At the r2SCAN+rVV10 + harmonic transition-state theory on rescaled r2SCAN geometries and vibrations level, Br interstitial migration in Ru (P6_3/mmc) (easiest diffusion direction, lying in (001)) (remark: not checked against measurements; the small cell strains the interstitial, raising its energy; the small cell strains the saddle, raising its energy; most of the impurity would be trapped at vacancies, so a measured diffusivity would be lower) shows a common logarithm of the diffusion constant in m² s⁻¹ at 100 °C of -15.1, a common logarithm of the diffusion constant in m² s⁻¹ at 400 °C of -11.3, a common logarithm of the diffusion constant in m² s⁻¹ at 800 °C of -9.5, a diffusion Ea (local Arrhenius slope, 400 °C) of 0.64 eV and a common logarithm of the diffusion frequency factor D₀ in m²/s at 400 °C of -6.5.
According to RPBE + harmonic transition-state theory on rescaled r2SCAN geometries and vibrations, F interstitial migration in Rh (Fm-3m) (remark: not checked against measurements; most of the impurity would be trapped at vacancies, so a measured diffusivity would be lower) has a common logarithm of the diffusion constant in m² s⁻¹ at 100 °C of -17.5, a common logarithm of the diffusion constant in m² s⁻¹ at 400 °C of -12.8, a common logarithm of the diffusion constant in m² s⁻¹ at 800 °C of -10.5, a diffusion Ea (local Arrhenius slope, 400 °C) of 0.80 eV and a common logarithm of the diffusion frequency factor D₀ in m²/s at 400 °C of -6.8.
According to RPBE + harmonic transition-state theory on rescaled r2SCAN geometries and vibrations, F migration by the interstitial mechanism in CuAl2 (I4/mcm) (in the slowest direction, within the (001) plane) (remark: not checked against measurements) has a common logarithm of the diffusion constant in m² s⁻¹ at 100 °C of -22.0, a common logarithm of the diffusion constant in m² s⁻¹ at 400 °C of -14.9, a common logarithm of the diffusion constant in m² s⁻¹ at 800 °C of -11.6, a diffusion Ea (local Arrhenius slope, 400 °C) of 1.18 eV and a common logarithm of the diffusion frequency factor D₀ in m²/s at 400 °C of -6.1.
At the RPBE + harmonic transition-state theory on rescaled r2SCAN geometries and vibrations level, O migration by the interstitial mechanism in Ni3Al (Pm-3m) (remark: not checked against measurements; run without spin, though r2SCAN would give the crystal moments) shows a common logarithm of the diffusion constant in m² s⁻¹ at 100 °C of -16.1, a common logarithm of the diffusion constant in m² s⁻¹ at 400 °C of -11.8, a common logarithm of the diffusion constant in m² s⁻¹ at 800 °C of -9.8, a diffusion Ea (local Arrhenius slope, 400 °C) of 0.72 eV and a common logarithm of the diffusion frequency factor D₀ in m²/s at 400 °C of -6.4.
At the r2SCAN + harmonic transition-state theory level, He interstitial migration in RuAl (Pm-3m) (remark: not checked against measurements; the barrier differs much at the rougher settings that chose the path; most of the impurity would be trapped at vacancies, so a measured diffusivity would be lower) shows a common logarithm of the diffusion constant in m² s⁻¹ at 100 °C of -11.8, a common logarithm of the diffusion constant in m² s⁻¹ at 400 °C of -9.3, a common logarithm of the diffusion constant in m² s⁻¹ at 800 °C of -8.2, a diffusion Ea (local Arrhenius slope, 400 °C) of 0.40 eV and a common logarithm of the diffusion frequency factor D₀ in m²/s at 400 °C of -6.3.
At the PBEsol + harmonic transition-state theory on rescaled r2SCAN geometries and vibrations level, H migration by the interstitial mechanism in Nb2N (P-31m) (no tunneling, in the slowest direction, along [001]) (remark: not checked against measurements; reaching this path from the most stable site may cost more) shows a common logarithm of the diffusion constant in m² s⁻¹ at 100 °C of -20.7, a common logarithm of the diffusion constant in m² s⁻¹ at 400 °C of -14.1, a common logarithm of the diffusion constant in m² s⁻¹ at 800 °C of -11.1, a diffusion Ea (local Arrhenius slope, 400 °C) of 1.09 eV and a common logarithm of the diffusion frequency factor D₀ in m²/s at 400 °C of -5.9.
At the r2SCAN + harmonic transition-state theory level, N migration by the interstitial mechanism in TiAl (P4/mmm) (in the fastest direction, within the (001) plane) (remark: not checked against measurements; run without spin, though r2SCAN would give the crystal moments; reaching this path from the most stable site may cost more) shows a common logarithm of the diffusion constant in m² s⁻¹ at 100 °C of -35.4, a common logarithm of the diffusion constant in m² s⁻¹ at 400 °C of -22.4, a common logarithm of the diffusion constant in m² s⁻¹ at 800 °C of -16.4, a diffusion Ea (local Arrhenius slope, 400 °C) of 2.16 eV and a common logarithm of the diffusion frequency factor D₀ in m²/s at 400 °C of -6.2.
At the r2SCAN+rVV10 + harmonic transition-state theory on rescaled r2SCAN geometries and vibrations level, B interstitial migration in TaN (P-6m2) (at rest B takes a site of N and pushes that atom out, in the slowest direction, along [001]) (remark: not checked against measurements; the path seems to pass a lower site, so the real barrier is higher; most of the impurity would be trapped at vacancies, so a measured diffusivity would be lower; reaching this path from the most stable site may cost more) shows a common logarithm of the diffusion constant in m² s⁻¹ at 100 °C of -44.2, a common logarithm of the diffusion constant in m² s⁻¹ at 400 °C of -27.4, a common logarithm of the diffusion constant in m² s⁻¹ at 800 °C of -19.7, a diffusion Ea (local Arrhenius slope, 400 °C) of 2.78 eV and a common logarithm of the diffusion frequency factor D₀ in m²/s at 400 °C of -6.6.
According to PBEsol + harmonic transition-state theory on rescaled r2SCAN geometries and vibrations, O interstitial migration in Pd2Si (P-62m) (in the direction of most rapid transport, [001]) (remark: not checked against measurements; one saddle of the network is mostly a move of host atoms, with an assumed prefactor; reaching this path from the most stable site may cost more) has a common logarithm of the diffusion constant in m² s⁻¹ at 100 °C of -19.8, a common logarithm of the diffusion constant in m² s⁻¹ at 400 °C of -13.9, a common logarithm of the diffusion constant in m² s⁻¹ at 800 °C of -11.2, a diffusion Ea (local Arrhenius slope, 400 °C) of 0.96 eV and a common logarithm of the diffusion frequency factor D₀ in m²/s at 400 °C of -6.7.
At the r2SCAN + harmonic transition-state theory level, O migration by the interstitial mechanism in NbAl3 (I4/mmm) (in the fastest direction, within the (001) plane) (remark: not checked against measurements) shows a common logarithm of the diffusion constant in m² s⁻¹ at 100 °C of -14.1, a common logarithm of the diffusion constant in m² s⁻¹ at 400 °C of -10.8, a common logarithm of the diffusion constant in m² s⁻¹ at 800 °C of -9.2, a diffusion Ea (local Arrhenius slope, 400 °C) of 0.55 eV and a common logarithm of the diffusion frequency factor D₀ in m²/s at 400 °C of -6.6.
According to RPBE + harmonic transition-state theory on rescaled r2SCAN geometries and vibrations, O interstitial migration in Cu (Fm-3m) (remark: the same calculation in r2SCAN missed its lab check on diffusivities) has a common logarithm of the diffusion constant in m² s⁻¹ at 100 °C of -12.5, a common logarithm of the diffusion constant in m² s⁻¹ at 400 °C of -9.8, a common logarithm of the diffusion constant in m² s⁻¹ at 800 °C of -8.5, a diffusion Ea (local Arrhenius slope, 400 °C) of 0.46 eV and a common logarithm of the diffusion frequency factor D₀ in m²/s at 400 °C of -6.3.
According to r2SCAN+rVV10 + harmonic transition-state theory on rescaled r2SCAN geometries and vibrations, N interstitial migration in TiAl3 (I4/mmm) (slowest direction, parallel to [001]) (remark: not checked against measurements) has a common logarithm of the diffusion constant in m² s⁻¹ at 100 °C of -29.0, a common logarithm of the diffusion constant in m² s⁻¹ at 400 °C of -18.3, a common logarithm of the diffusion constant in m² s⁻¹ at 800 °C of -13.4, a diffusion Ea (local Arrhenius slope, 400 °C) of 1.77 eV and a common logarithm of the diffusion frequency factor D₀ in m²/s at 400 °C of -5.1.
According to PBEsol + harmonic transition-state theory on rescaled r2SCAN geometries and vibrations, He interstitial migration in W (Im-3m) (remark: not checked against measurements; rough, as the barrier is comparable to kT; most of the impurity would be trapped at vacancies, so a measured diffusivity would be lower) has a common logarithm of the diffusion constant in m² s⁻¹ at 100 °C of -8.1, a common logarithm of the diffusion constant in m² s⁻¹ at 400 °C of -7.7, a common logarithm of the diffusion constant in m² s⁻¹ at 800 °C of -7.5, a diffusion Ea (local Arrhenius slope, 400 °C) of 0.07 eV and a common logarithm of the diffusion frequency factor D₀ in m²/s at 400 °C of -7.2.
According to PBEsol + harmonic transition-state theory on rescaled r2SCAN geometries and vibrations, C interstitial migration in TiSi (Pnma) (slowest direction, parallel to [001]) (remark: not checked against measurements; reaching this path from the most stable site may cost more) has a common logarithm of the diffusion constant in m² s⁻¹ at 100 °C of -30.4, a common logarithm of the diffusion constant in m² s⁻¹ at 400 °C of -19.6, a common logarithm of the diffusion constant in m² s⁻¹ at 800 °C of -14.6, a diffusion Ea (local Arrhenius slope, 400 °C) of 1.79 eV and a common logarithm of the diffusion frequency factor D₀ in m²/s at 400 °C of -6.2.
At the RPBE + harmonic transition-state theory on rescaled r2SCAN geometries and vibrations level, one additional F atom incorporated in an amorphous TaN matrix (averaged over cells, tunneling neglected) (remark: not checked against measurements; an unconverged hop may be higher; leaves out a cell with no converged saddle; for H in metallic glasses such barriers are mostly above the measured ones; a learned potential made the glass; may be off by several orders of magnitude) shows a log10 diff. coeff. (m²/s) at 25 °C of -52.2, a log10 diff. coeff. (m²/s) at 100 °C of -43.1 and a log10 diff. coeff. (m²/s) at 400 °C of -26.8.
At the PBEsol + harmonic transition-state theory on rescaled r2SCAN geometries and vibrations level, O migration by the interstitial mechanism in IrAl (Pm-3m) (remark: not checked against measurements; the real crystal is probably full of vacancies, unlike this ideal one; most of the impurity would be trapped at vacancies, so a measured diffusivity would be lower) shows a common logarithm of the diffusion constant in m² s⁻¹ at 100 °C of -10.6, a common logarithm of the diffusion constant in m² s⁻¹ at 400 °C of -8.9, a common logarithm of the diffusion constant in m² s⁻¹ at 800 °C of -8.1, a diffusion Ea (local Arrhenius slope, 400 °C) of 0.27 eV and a common logarithm of the diffusion frequency factor D₀ in m²/s at 400 °C of -6.9.